Simulation summary

1. orthorhombic PdPtGeSi [Pmn2₁]: rSCAN average DOS within approximately ±0.4 eV of the Fermi level 0.252 states/eV per atom
2. monoclinic BiSbSe₂Te [P2/m]: DFT (LDA) mean atomic volume 28.3 A^3/atom
3. cubic ordered LiI₀.₂₅Cl₀.₇₅ [Pm3̄m]: DFT-PBE theoretical density 2.708 g/cm³, ⟨d_NN⟩ 2.715 Å, unit-cell edge length a 5.429 Å, average distance between Cl and its 6 nearest neighbours 2.715 Å, average distance between I and its 6 nearest neighbours 2.715 Å
4. monoclinic Hf₂Si₃C₅ [Cm], substitutional vanadium on the Hf site (site 1 of 2), 1 in 6: MACE-MPA-0 (machine-learned potential) ΔE_sub -1.31 eV
5. orthorhombic BiSbSe₃ [Pnma]: SevenNet-l3i5+D3(BJ) (machine-learned potential) (remark: doubtful: it relaxed to a cell whose proportions differ from the given one's by over 8%) mean atomic volume 26.9 A^3/atom
6. ε-FeSi-type nickel monosilicide(001) slab, 4.5 Å film: DFT (LDA) specific surface energy 1.46 J/m2
7. Bi2OSe2 [P4/nmm]: DFT-PBE (remark: doubtful: it includes the strain energy of another functional's geometry) formation enthalpy -0.63 eV/atom
8. rock-salt hafnium nitride(001) slab, 9.0 Å film: DFT-PBE average DOS within approximately ±0.2 eV of the Fermi level 0.440 states/eV per atom
9. HfZrTiN3 [Imm2], (010) surface, 4.4 Å film: DFT (r2SCAN) vacuum work function 2.57 eV
10. BiInSe3, neutral Se vacancy (next to 1 Bi and 2 In) in a sheet, 20-atom cell: DFT-PBE (remark: doubtful) vacuum work function 4.82 eV
11. Sb (antimony), (0001) film, about 15 Å thick: AM05 vacuum work function 4.14 eV
12. trigonal Cu₂InAlO₄ [P3̄m1], substitutional Pb on the Al site (Pb_{Al}), 1 in 4: DFT-PBEsol (remark: doubtful: it includes the strain energy of another functional's geometry) ΔE_sub 5.51 eV